First-principles data

an isolated pair of neutral F and Nb atoms, lowest electronic state found, relative to the separate atoms / scalar-relativistic LDA (remark: not checked against measurements) / two-body interaction energy at 0.5 Å separation: 748.1 eV / two-body interaction energy at 0.6 Å separation: 419.7 eV / two-body interaction energy at 0.7 Å separation: 233.0 eV / two-body interaction energy at 0.8 Å separation: 130.6 eV / two-body interaction energy at 0.9 Å separation: 74.50 eV / two-body interaction energy at 1 Å separation: 42.67 eV
free pair of neutral yttrium and cadmium atoms, lowest-energy electronic solution found, vs. two non-interacting atoms / scalar-relativistic LDA (remark: not checked against measurements) / two-body interaction energy at 0.3 Å separation: 11011.3 eV / two-body interaction energy at 0.35 Å separation: 7540.6 eV / two-body interaction energy at 0.4 Å separation: 5266.5 eV / two-body interaction energy at 0.45 Å separation: 3717.0 eV / two-body interaction energy at 0.5 Å separation: 2710.3 eV / two-body interaction energy at 0.6 Å separation: 1553.2 eV
an isolated pair of neutral Mo and Ta atoms, lowest electronic state found, relative to the separate atoms / scalar-relativistic r²SCAN (remark: not checked against measurements) / two-body interaction energy at 0.8 Å separation: 603.7 eV / two-body interaction energy at 0.9 Å separation: 355.6 eV / two-body interaction energy at 1 Å separation: 210.6 eV
free pair of neutral sulfur and yttrium atoms, lowest-energy electronic solution found, vs. two non-interacting atoms / scalar-relativistic Hartree-Fock (remark: not checked against measurements) / two-body interaction energy at 0.2 Å separation: 11404.5 eV / two-body interaction energy at 0.25 Å separation: 6984.6 eV / two-body interaction energy at 0.3 Å separation: 4560.6 eV / two-body interaction energy at 0.35 Å separation: 3156.5 eV / two-body interaction energy at 0.4 Å separation: 2284.4 eV / two-body interaction energy at 0.45 Å separation: 1662.0 eV
an isolated pair of neutral Nb and W atoms, lowest electronic state found, relative to the separate atoms / scalar-relativistic r²SCAN (remark: not checked against measurements; lacks spin-orbit coupling, which matters here) / two-body interaction energy at 1.8 Å separation: -1.845 eV / two-body interaction energy at 2 Å separation: -3.578 eV
free pair of neutral lithium and mercury atoms, lowest-energy electronic solution found, vs. two non-interacting atoms / scalar-relativistic MP2 (remark: not checked against measurements) / two-body interaction energy at 1.3 Å separation: 12.92 eV / two-body interaction energy at 1.4 Å separation: 9.127 eV / two-body interaction energy at 1.5 Å separation: 6.506 eV / two-body interaction energy at 1.6 Å separation: 4.673 eV / two-body interaction energy at 1.8 Å separation: 2.389 eV / two-body interaction energy at 2 Å separation: 1.158 eV
free pair of neutral arsenic and palladium atoms, lowest-energy electronic solution found, vs. two non-interacting atoms / scalar-relativistic r²SCAN (remark: not checked against measurements) / two-body interaction energy at 1.3 Å separation: 38.14 eV / two-body interaction energy at 1.4 Å separation: 22.70 eV / two-body interaction energy at 1.5 Å separation: 12.99 eV / two-body interaction energy at 1.6 Å separation: 6.787 eV / two-body interaction energy at 1.8 Å separation: 0.491 eV / two-body interaction energy at 2 Å separation: -1.723 eV
an isolated pair of neutral B and Hf atoms, lowest electronic state found, relative to the separate atoms / scalar-relativistic LDA (remark: not checked against measurements) / two-body interaction energy at 0.45 Å separation: 767.6 eV / two-body interaction energy at 0.5 Å separation: 557.2 eV / two-body interaction energy at 0.6 Å separation: 311.2 eV
an isolated pair of neutral Zn and Au atoms, lowest electronic state found, relative to the separate atoms / scalar-relativistic CCSD(T) (remark: not checked against measurements) / two-body interaction energy at 1.5 Å separation: 18.61 eV / two-body interaction energy at 1.6 Å separation: 11.19 eV / two-body interaction energy at 1.8 Å separation: 3.374 eV / two-body interaction energy at 2 Å separation: 0.286 eV / two-body interaction energy at 2.2 Å separation: -0.780 eV
free pair of neutral magnesium and strontium atoms, lowest-energy electronic solution found, vs. two non-interacting atoms / scalar-relativistic ωB97M-V (remark: not checked against measurements) / two-body interaction energy at 3 Å separation: 0.672 eV / two-body interaction energy at 3.25 Å separation: 0.313 eV / two-body interaction energy at 3.5 Å separation: 0.115 eV / two-body interaction energy at 3.75 Å separation: 0.011 eV
an isolated pair of neutral Ag and Lu atoms, lowest electronic state found, relative to the separate atoms / scalar-relativistic Hartree-Fock (remark: not checked against measurements) / two-body interaction energy at 0.4 Å separation: 7527.7 eV / two-body interaction energy at 0.45 Å separation: 5214.7 eV / two-body interaction energy at 0.5 Å separation: 3658.0 eV / two-body interaction energy at 0.6 Å separation: 1947.1 eV / two-body interaction energy at 0.7 Å separation: 1107.3 eV / two-body interaction energy at 0.8 Å separation: 645.5 eV
free pair of neutral strontium and tungsten atoms, lowest-energy electronic solution found, vs. two non-interacting atoms / scalar-relativistic MP2 (remark: not checked against measurements) / two-body interaction energy at 0.6 Å separation: 1714.0 eV / two-body interaction energy at 0.7 Å separation: 972.7 eV / two-body interaction energy at 0.8 Å separation: 584.3 eV / two-body interaction energy at 0.9 Å separation: 360.7 eV / two-body interaction energy at 1 Å separation: 225.5 eV
free pair of neutral niobium and mercury atoms, lowest-energy electronic solution found, vs. two non-interacting atoms / scalar-relativistic Hartree-Fock (remark: not checked against measurements) / two-body interaction energy at 0.35 Å separation: 10991.8 eV / two-body interaction energy at 0.4 Å separation: 7564.3 eV / two-body interaction energy at 0.45 Å separation: 5283.3 eV / two-body interaction energy at 0.5 Å separation: 3763.4 eV / two-body interaction energy at 0.6 Å separation: 2062.5 eV / two-body interaction energy at 0.7 Å separation: 1206.8 eV
free pair of neutral lanthanum and hafnium atoms, lowest-energy electronic solution found, vs. two non-interacting atoms / scalar-relativistic LDA (remark: not checked against measurements) / two-body interaction energy at 0.4 Å separation: 8554.0 eV / two-body interaction energy at 0.45 Å separation: 5890.0 eV / two-body interaction energy at 0.5 Å separation: 4196.6 eV / two-body interaction energy at 0.6 Å separation: 2279.3 eV / two-body interaction energy at 0.7 Å separation: 1293.0 eV / two-body interaction energy at 0.8 Å separation: 762.2 eV
an isolated pair of neutral Cd and Os atoms, lowest electronic state found, relative to the separate atoms / scalar-relativistic r²SCAN (remark: not checked against measurements) / two-body interaction energy at 0.9 Å separation: 439.0 eV / two-body interaction energy at 1 Å separation: 273.2 eV
free pair of neutral sodium and krypton atoms, lowest-energy electronic solution found, vs. two non-interacting atoms / scalar-relativistic r²SCAN (remark: not checked against measurements) / two-body interaction energy at 0.5 Å separation: 831.5 eV / two-body interaction energy at 0.6 Å separation: 489.4 eV / two-body interaction energy at 0.7 Å separation: 289.2 eV / two-body interaction energy at 0.8 Å separation: 176.0 eV / two-body interaction energy at 0.9 Å separation: 112.8 eV / two-body interaction energy at 1 Å separation: 76.20 eV
As + As system (two neutral atoms in free space), lowest-energy electronic solution found, vs. two non-interacting atoms / scalar-relativistic Hartree-Fock (remark: not checked against measurements) / two-body interaction energy at 0.25 Å separation: 11027.8 eV / two-body interaction energy at 0.3 Å separation: 7186.6 eV / two-body interaction energy at 0.35 Å separation: 4762.4 eV / two-body interaction energy at 0.4 Å separation: 3313.1 eV / two-body interaction energy at 0.45 Å separation: 2385.5 eV / two-body interaction energy at 0.5 Å separation: 1732.9 eV
He + He system (two neutral atoms in free space), lowest-energy electronic solution found, vs. two non-interacting atoms / scalar-relativistic Hartree-Fock (remark: the same calculation in r2SCAN missed its lab check on noble gases' repulsion below 80 eV) / two-body interaction energy at 0.25 Å separation: 87.60 eV / two-body interaction energy at 0.3 Å separation: 64.86 eV / two-body interaction energy at 0.35 Å separation: 50.74 eV / two-body interaction energy at 0.4 Å separation: 41.41 eV / two-body interaction energy at 0.45 Å separation: 34.14 eV / two-body interaction energy at 0.5 Å separation: 28.20 eV
an isolated pair of neutral Ar and Zn atoms, lowest electronic state found, relative to the separate atoms / scalar-relativistic ωB97M-V (remark: not checked against measurements) / two-body interaction energy at 1.8 Å separation: 4.320 eV / two-body interaction energy at 2 Å separation: 2.396 eV / two-body interaction energy at 2.2 Å separation: 1.377 eV / two-body interaction energy at 2.4 Å separation: 0.796 eV / two-body interaction energy at 2.6 Å separation: 0.452 eV / two-body interaction energy at 2.8 Å separation: 0.248 eV
free pair of neutral silver and barium atoms, lowest-energy electronic solution found, vs. two non-interacting atoms / scalar-relativistic PBE0 (remark: not checked against measurements) / two-body interaction energy at 0.8 Å separation: 717.6 eV / two-body interaction energy at 0.9 Å separation: 451.5 eV / two-body interaction energy at 1 Å separation: 282.6 eV / two-body interaction energy at 1.1 Å separation: 178.1 eV / two-body interaction energy at 1.2 Å separation: 114.0 eV / two-body interaction energy at 1.3 Å separation: 74.14 eV
free pair of neutral titanium and copper atoms, lowest-energy electronic solution found, vs. two non-interacting atoms / scalar-relativistic LDA (remark: not checked against measurements) / two-body interaction energy at 1.1 Å separation: 41.75 eV / two-body interaction energy at 1.2 Å separation: 24.77 eV / two-body interaction energy at 1.3 Å separation: 14.34 eV / two-body interaction energy at 1.4 Å separation: 7.953 eV / two-body interaction energy at 1.5 Å separation: 4.031 eV / two-body interaction energy at 1.6 Å separation: 1.582 eV
free pair of neutral antimony and iridium atoms, lowest-energy electronic solution found, vs. two non-interacting atoms / scalar-relativistic Hartree-Fock (remark: not checked against measurements) / two-body interaction energy at 0.9 Å separation: 499.2 eV / two-body interaction energy at 1 Å separation: 318.4 eV
free pair of neutral tin and lanthanum atoms, lowest-energy electronic solution found, vs. two non-interacting atoms / scalar-relativistic r²SCAN (remark: not checked against measurements) / two-body interaction energy at 0.35 Å separation: 10076.6 eV / two-body interaction energy at 0.4 Å separation: 7028.7 eV / two-body interaction energy at 0.45 Å separation: 5029.1 eV / two-body interaction energy at 0.5 Å separation: 3689.2 eV / two-body interaction energy at 0.6 Å separation: 2028.2 eV / two-body interaction energy at 0.7 Å separation: 1204.8 eV
an isolated pair of neutral N and Hg atoms, lowest electronic state found, relative to the separate atoms / scalar-relativistic ωB97M-V (remark: not checked against measurements) / two-body interaction energy at 1.1 Å separation: 38.47 eV / two-body interaction energy at 1.2 Å separation: 23.83 eV / two-body interaction energy at 1.3 Å separation: 14.70 eV / two-body interaction energy at 1.4 Å separation: 9.036 eV / two-body interaction energy at 1.5 Å separation: 5.582 eV / two-body interaction energy at 1.6 Å separation: 3.525 eV